DFT results

According to DFT (LDA), the cesium sodium scandium fluoride Cs2NaScF6 in #225 has a bulk modulus B of 52 GPa.
According to EAM (force field), intermetallic Fe2Co3Ni3 in #99 has a bulk modulus B of 160 GPa.
According to GFN1-xTB (tight binding), ordered AlP0.5As0.5 in #160 has a bulk modulus B of 68 GPa.
According to SevenNet-0 (machine-learned potential), HfZr2TiSe8 in P-4m2 has a bulk modulus B of 98 GPa.